According to binary-encounter-Bethe (BEB) theory on Hartree-Fock orbitals with an ωB97M-V threshold, gaseous InMe2F (name: fluorodimethylindium) (remark: not checked against measurements) has a Maxwellian-averaged ionization rate coefficient at an electron temperature of 2 eV of 1.6e-16 m³/s, a Maxwellian-averaged ionization rate coefficient at an electron temperature of 3 eV of 1.5e-15 m³/s, a Maxwellian-averaged ionization rate coefficient at an electron temperature of 5 eV of 1.1e-14 m³/s and a Maxwellian-averaged ionization rate coefficient at an electron temperature of 10 eV of 6.2e-14 m³/s.

At the binary-encounter-Bethe (BEB) theory on Hartree-Fock orbitals with an ωB97M-V threshold level, gaseous ZrMeCl2 (name: dichloro(methyl)zirconium) (remark: not checked against measurements; Hartree-Fock's electronic state may differ from DFT's) shows a Maxwellian-averaged ionization rate coefficient at an electron temperature of 2 eV of 4.8e-16 m³/s, a Maxwellian-averaged ionization rate coefficient at an electron temperature of 3 eV of 3.3e-15 m³/s, a Maxwellian-averaged ionization rate coefficient at an electron temperature of 5 eV of 2e-14 m³/s and a Maxwellian-averaged ionization rate coefficient at an electron temperature of 10 eV of 1e-13 m³/s.

At the binary-encounter-Bethe (BEB) theory on Hartree-Fock orbitals with an ωB97M-V threshold level, gaseous Hf(NHMe)(OMe)3 (name: trimethoxo(methylamido)hafnium) (remark: not checked against measurements; Hartree-Fock's electronic state may differ from DFT's) shows a Maxwellian-averaged ionization rate coefficient at an electron temperature of 2 eV of 5.3e-16 m³/s, a Maxwellian-averaged ionization rate coefficient at an electron temperature of 3 eV of 3.9e-15 m³/s, a Maxwellian-averaged ionization rate coefficient at an electron temperature of 5 eV of 2.5e-14 m³/s and a Maxwellian-averaged ionization rate coefficient at an electron temperature of 10 eV of 1.4e-13 m³/s.

At the binary-encounter-Bethe (BEB) theory on Hartree-Fock orbitals with an ωB97M-V threshold level, gaseous PO2F (name: fluorodioxophosphorus) (remark: not checked against measurements) shows a Maxwellian-averaged ionization rate coefficient at an electron temperature of 2 eV of 2.6e-17 m³/s, a Maxwellian-averaged ionization rate coefficient at an electron temperature of 3 eV of 3.5e-16 m³/s, a Maxwellian-averaged ionization rate coefficient at an electron temperature of 5 eV of 3.5e-15 m³/s and a Maxwellian-averaged ionization rate coefficient at an electron temperature of 10 eV of 2.6e-14 m³/s.

According to binary-encounter-Bethe (BEB) theory on Hartree-Fock orbitals with an ωB97M-V threshold, gaseous SeH(NEtMe) (name: (ethylmethylamido)hydridoselenium) (remark: not checked against measurements) has a Maxwellian-averaged ionization rate coefficient at an electron temperature of 2 eV of 5e-16 m³/s, a Maxwellian-averaged ionization rate coefficient at an electron temperature of 3 eV of 3.5e-15 m³/s, a Maxwellian-averaged ionization rate coefficient at an electron temperature of 5 eV of 2.1e-14 m³/s and a Maxwellian-averaged ionization rate coefficient at an electron temperature of 10 eV of 1e-13 m³/s.

According to binary-encounter-Bethe (BEB) theory on Hartree-Fock orbitals with an ωB97M-V threshold, gaseous GaH2Ph (name: dihydrido(phenyl)gallium) (remark: not checked against measurements) has a Maxwellian-averaged ionization rate coefficient at an electron temperature of 2 eV of 5.6e-16 m³/s, a Maxwellian-averaged ionization rate coefficient at an electron temperature of 3 eV of 4.1e-15 m³/s, a Maxwellian-averaged ionization rate coefficient at an electron temperature of 5 eV of 2.4e-14 m³/s and a Maxwellian-averaged ionization rate coefficient at an electron temperature of 10 eV of 1.2e-13 m³/s.

According to binary-encounter-Bethe (BEB) theory on Hartree-Fock orbitals with an ωB97M-V threshold, gaseous AuCl(PH3) (name: chloro(phosphine)gold) (remark: not checked against measurements; Hartree-Fock's electronic state may differ from DFT's) has a Maxwellian-averaged ionization rate coefficient at an electron temperature of 2 eV of 4.5e-16 m³/s, a Maxwellian-averaged ionization rate coefficient at an electron temperature of 3 eV of 3.4e-15 m³/s, a Maxwellian-averaged ionization rate coefficient at an electron temperature of 5 eV of 2.1e-14 m³/s and a Maxwellian-averaged ionization rate coefficient at an electron temperature of 10 eV of 1e-13 m³/s.

At the binary-encounter-Bethe (BEB) theory on Hartree-Fock orbitals with an ωB97M-V threshold level, gaseous BEtCl2 (name: dichloro(ethyl)borane) (remark: not checked against measurements) shows a Maxwellian-averaged ionization rate coefficient at an electron temperature of 2 eV of 1.9e-16 m³/s, a Maxwellian-averaged ionization rate coefficient at an electron temperature of 3 eV of 1.9e-15 m³/s, a Maxwellian-averaged ionization rate coefficient at an electron temperature of 5 eV of 1.5e-14 m³/s and a Maxwellian-averaged ionization rate coefficient at an electron temperature of 10 eV of 8.6e-14 m³/s.

At the binary-encounter-Bethe (BEB) theory on Hartree-Fock orbitals with an ωB97M-V threshold level, gaseous InH2(NHMe) (name: dihydrido(methylamido)indium) (remark: not checked against measurements) shows a Maxwellian-averaged ionization rate coefficient at an electron temperature of 2 eV of 4.2e-16 m³/s, a Maxwellian-averaged ionization rate coefficient at an electron temperature of 3 eV of 2.8e-15 m³/s, a Maxwellian-averaged ionization rate coefficient at an electron temperature of 5 eV of 1.6e-14 m³/s and a Maxwellian-averaged ionization rate coefficient at an electron temperature of 10 eV of 7.5e-14 m³/s.

According to binary-encounter-Bethe (BEB) theory on Hartree-Fock orbitals with an ωB97M-V threshold, gaseous Hf(vinyl)4 (name: tetravinylhafnium) (remark: not checked against measurements; Hartree-Fock's electronic state may differ from DFT's) has a Maxwellian-averaged ionization rate coefficient at an electron temperature of 2 eV of 8.2e-16 m³/s, a Maxwellian-averaged ionization rate coefficient at an electron temperature of 3 eV of 6.2e-15 m³/s, a Maxwellian-averaged ionization rate coefficient at an electron temperature of 5 eV of 3.7e-14 m³/s and a Maxwellian-averaged ionization rate coefficient at an electron temperature of 10 eV of 1.8e-13 m³/s.

According to binary-encounter-Bethe (BEB) theory on Hartree-Fock orbitals with an ωB97M-V threshold, gaseous InH2(iPr) (name: dihydrido(isopropyl)indium) (remark: not checked against measurements) has a Maxwellian-averaged ionization rate coefficient at an electron temperature of 2 eV of 4.1e-16 m³/s, a Maxwellian-averaged ionization rate coefficient at an electron temperature of 3 eV of 3e-15 m³/s, a Maxwellian-averaged ionization rate coefficient at an electron temperature of 5 eV of 1.9e-14 m³/s and a Maxwellian-averaged ionization rate coefficient at an electron temperature of 10 eV of 9.3e-14 m³/s.

At the binary-encounter-Bethe (BEB) theory on Hartree-Fock orbitals with an ωB97M-V threshold level, gaseous IrF2Cl2 (name: dichlorodifluoroiridium) (remark: not checked against measurements; its ionization threshold is unsure; Hartree-Fock's electronic state may differ from DFT's) shows a Maxwellian-averaged ionization rate coefficient at an electron temperature of 2 eV of 8.5e-17 m³/s, a Maxwellian-averaged ionization rate coefficient at an electron temperature of 3 eV of 1e-15 m³/s, a Maxwellian-averaged ionization rate coefficient at an electron temperature of 5 eV of 9.3e-15 m³/s and a Maxwellian-averaged ionization rate coefficient at an electron temperature of 10 eV of 6.1e-14 m³/s.

According to binary-encounter-Bethe (BEB) theory on Hartree-Fock orbitals with an ωB97M-V threshold, gaseous SeH(SMe) (name: hydrido(methanethiolato)selenium) (remark: not checked against measurements) has a Maxwellian-averaged ionization rate coefficient at an electron temperature of 2 eV of 5.1e-16 m³/s, a Maxwellian-averaged ionization rate coefficient at an electron temperature of 3 eV of 3.5e-15 m³/s, a Maxwellian-averaged ionization rate coefficient at an electron temperature of 5 eV of 2e-14 m³/s and a Maxwellian-averaged ionization rate coefficient at an electron temperature of 10 eV of 9.1e-14 m³/s.

At the binary-encounter-Bethe (BEB) theory on Hartree-Fock orbitals with an ωB97M-V threshold level, gaseous GeMe(NH2)3 (name: triamino(methyl)germane) (remark: not checked against measurements) shows a Maxwellian-averaged ionization rate coefficient at an electron temperature of 2 eV of 3.3e-16 m³/s, a Maxwellian-averaged ionization rate coefficient at an electron temperature of 3 eV of 2.6e-15 m³/s, a Maxwellian-averaged ionization rate coefficient at an electron temperature of 5 eV of 1.7e-14 m³/s and a Maxwellian-averaged ionization rate coefficient at an electron temperature of 10 eV of 9.1e-14 m³/s.

According to binary-encounter-Bethe (BEB) theory on Hartree-Fock orbitals with an ωB97M-V threshold, gaseous TaF4(OiPr) (name: tetrafluoro(isopropoxo)tantalum) (remark: not checked against measurements; Hartree-Fock's electronic state may differ from DFT's) has a Maxwellian-averaged ionization rate coefficient at an electron temperature of 2 eV of 7.9e-17 m³/s, a Maxwellian-averaged ionization rate coefficient at an electron temperature of 3 eV of 9.9e-16 m³/s, a Maxwellian-averaged ionization rate coefficient at an electron temperature of 5 eV of 9.7e-15 m³/s and a Maxwellian-averaged ionization rate coefficient at an electron temperature of 10 eV of 7.1e-14 m³/s.

At the binary-encounter-Bethe (BEB) theory on Hartree-Fock orbitals with an ωB97M-V threshold level, gaseous ZnMe(GeH3) (name: (germyl)(methyl)zinc) (remark: not checked against measurements) shows a Maxwellian-averaged ionization rate coefficient at an electron temperature of 2 eV of 3.9e-16 m³/s, a Maxwellian-averaged ionization rate coefficient at an electron temperature of 3 eV of 2.9e-15 m³/s, a Maxwellian-averaged ionization rate coefficient at an electron temperature of 5 eV of 1.8e-14 m³/s and a Maxwellian-averaged ionization rate coefficient at an electron temperature of 10 eV of 8.4e-14 m³/s.

According to binary-encounter-Bethe (BEB) theory on Hartree-Fock orbitals with an ωB97M-V threshold, gaseous LaMeCl2 (name: dichloro(methyl)lanthanum) (remark: not checked against measurements; Hartree-Fock's electronic state may differ from DFT's) has a Maxwellian-averaged ionization rate coefficient at an electron temperature of 2 eV of 4.7e-16 m³/s, a Maxwellian-averaged ionization rate coefficient at an electron temperature of 3 eV of 3.7e-15 m³/s, a Maxwellian-averaged ionization rate coefficient at an electron temperature of 5 eV of 2.3e-14 m³/s and a Maxwellian-averaged ionization rate coefficient at an electron temperature of 10 eV of 1.1e-13 m³/s.

At the binary-encounter-Bethe (BEB) theory on Hartree-Fock orbitals with an ωB97M-V threshold level, gaseous WEtF5 (name: ethylpentafluorotungsten) (remark: not checked against measurements; Hartree-Fock's electronic state may differ from DFT's) shows a Maxwellian-averaged ionization rate coefficient at an electron temperature of 2 eV of 6.4e-17 m³/s, a Maxwellian-averaged ionization rate coefficient at an electron temperature of 3 eV of 7.5e-16 m³/s, a Maxwellian-averaged ionization rate coefficient at an electron temperature of 5 eV of 7.2e-15 m³/s and a Maxwellian-averaged ionization rate coefficient at an electron temperature of 10 eV of 5.5e-14 m³/s.

At the binary-encounter-Bethe (BEB) theory on Hartree-Fock orbitals with an ωB97M-V threshold level, gaseous InEt2Cl (name: chlorodiethylindium) (remark: not checked against measurements) shows a Maxwellian-averaged ionization rate coefficient at an electron temperature of 2 eV of 4.4e-16 m³/s, a Maxwellian-averaged ionization rate coefficient at an electron temperature of 3 eV of 3.6e-15 m³/s, a Maxwellian-averaged ionization rate coefficient at an electron temperature of 5 eV of 2.4e-14 m³/s and a Maxwellian-averaged ionization rate coefficient at an electron temperature of 10 eV of 1.3e-13 m³/s.

At the binary-encounter-Bethe (BEB) theory on Hartree-Fock orbitals with an ωB97M-V threshold level, gaseous In(O)H (name: hydridooxoindium) (remark: not checked against measurements) shows a Maxwellian-averaged ionization rate coefficient at an electron temperature of 2 eV of 3.4e-16 m³/s, a Maxwellian-averaged ionization rate coefficient at an electron temperature of 3 eV of 2.2e-15 m³/s, a Maxwellian-averaged ionization rate coefficient at an electron temperature of 5 eV of 1.2e-14 m³/s and a Maxwellian-averaged ionization rate coefficient at an electron temperature of 10 eV of 5.2e-14 m³/s.

According to binary-encounter-Bethe (BEB) theory on Hartree-Fock orbitals with an ωB97M-V threshold, gaseous SiMe3(dmp) (name: (3-dimethylaminopropyl)trimethylsilane) (remark: not checked against measurements) has a Maxwellian-averaged ionization rate coefficient at an electron temperature of 2 eV of 6.1e-16 m³/s, a Maxwellian-averaged ionization rate coefficient at an electron temperature of 3 eV of 4.8e-15 m³/s, a Maxwellian-averaged ionization rate coefficient at an electron temperature of 5 eV of 3.3e-14 m³/s and a Maxwellian-averaged ionization rate coefficient at an electron temperature of 10 eV of 1.8e-13 m³/s.

At the binary-encounter-Bethe (BEB) theory on Hartree-Fock orbitals with an ωB97M-V threshold level, gaseous ReOCl (name: chlorooxorhenium) (remark: not checked against measurements; Hartree-Fock's electronic state may differ from DFT's) shows a Maxwellian-averaged ionization rate coefficient at an electron temperature of 2 eV of 2.1e-16 m³/s, a Maxwellian-averaged ionization rate coefficient at an electron temperature of 3 eV of 1.7e-15 m³/s, a Maxwellian-averaged ionization rate coefficient at an electron temperature of 5 eV of 1.2e-14 m³/s and a Maxwellian-averaged ionization rate coefficient at an electron temperature of 10 eV of 6.1e-14 m³/s.

At the binary-encounter-Bethe (BEB) theory on Hartree-Fock orbitals with an ωB97M-V threshold level, gaseous GaCl2(NMe2) (name: dichloro(dimethylamido)gallium) (remark: not checked against measurements) shows a Maxwellian-averaged ionization rate coefficient at an electron temperature of 2 eV of 3.5e-16 m³/s, a Maxwellian-averaged ionization rate coefficient at an electron temperature of 3 eV of 2.8e-15 m³/s, a Maxwellian-averaged ionization rate coefficient at an electron temperature of 5 eV of 1.9e-14 m³/s and a Maxwellian-averaged ionization rate coefficient at an electron temperature of 10 eV of 1.1e-13 m³/s.

According to binary-encounter-Bethe (BEB) theory on Hartree-Fock orbitals with an ωB97M-V threshold, gaseous SiCl3(NH2) (name: aminotrichlorosilane) (remark: not checked against measurements) has a Maxwellian-averaged ionization rate coefficient at an electron temperature of 2 eV of 1.8e-16 m³/s, a Maxwellian-averaged ionization rate coefficient at an electron temperature of 3 eV of 1.9e-15 m³/s, a Maxwellian-averaged ionization rate coefficient at an electron temperature of 5 eV of 1.5e-14 m³/s and a Maxwellian-averaged ionization rate coefficient at an electron temperature of 10 eV of 8.9e-14 m³/s.